{"compound": "tetragonal Na2AgCl3", "space_group": "I4/mmm, tetragonal", "method": "PBEsol", "elastic Debye temperature [K]": 242.0}
{"compound": "InGaAs2", "space_group": "Pmm2", "system": "Al substituting for In (site 1 of 2), 1 in 6", "method": "LDA", "remark": "doubtful: it includes the strain energy of another functional's geometry", "substitution energy [eV]": -0.62}
{"compound": "tetragonal NpAsTe", "space_group": "P4/nmm, tetragonal", "method": "r2SCAN", "magnetic moment [μB per atom]": 1.19}
{"compound": "hexagonal Sr5As3", "space_group": "P63/mcm, hexagonal", "system": "Ge at the As position, substitution level 1/12", "method": "PET-MAD-S 1.6 (machine-learned potential)", "substitution energy [eV]": 1.43}
{"compound": "ZnO", "system": "Te at the Zn position, 25% Te doping", "method": "M11-L", "calculated gap between filled and empty levels [eV]": 0.000}
{"compound": "monoclinic Ti2CuAl", "space_group": "P21/m, monoclinic", "method": "PET-OMat-S (machine-learned potential)", "volume [Å³ per atom]": 15.4}
{"compound": "tetragonal MnFe2F8", "space_group": "I-42m, tetragonal", "system": "(101) facet, 8.7 Å thick film", "method": "r2SCAN", "remark": "not the ground state", "largest spin moment on one atom [μB]": 4.361}
{"compound": "Sc6In2N", "space_group": "Fm-3m", "system": "neutral H interstitial, 36-atom cell", "method": "AM05", "density of states within about 0.4 eV of the Fermi level [states/eV per atom]": 0.911}
{"compound": "TaW3S2Se6", "space_group": "Pmm2", "system": "neutral W vacancy (site 2 of 3), 24-atom cell", "method": "vdW-DF2", "density of states within about 0.4 eV of the Fermi level [states/eV per atom]": 0.291}
{"compound": "orthorhombic K2PtAs2", "space_group": "Cmcm, orthorhombic", "system": "(100) facet, 12.6 Å thick film", "method": "r2SCAN+D3(BJ)-ATM", "remark": "doubtful: the gap is so narrow that the bands may be crossed or inverted", "calculated band gap [eV]": 0.02}
{"compound": "rhombohedral Ti3Nb2Al2", "space_group": "R-3m, rhombohedral", "system": "(0001) facet, 13.3 Å thick film", "method": "SCAN+rVV10", "density of states within about 0.2 eV of the Fermi level [states/eV per atom]": 1.097}
{"compound": "trigonal Ta3W4Mo2", "space_group": "P-3m1, trigonal", "system": "neutral Ta antisite on the W site (next to 3 Mo, 4 Ta and 1 W), simulation box of 36 atoms", "method": "r2SCAN+rVV10+SOC", "density of states within about 0.4 eV of the Fermi level [states/eV per atom]": 0.525}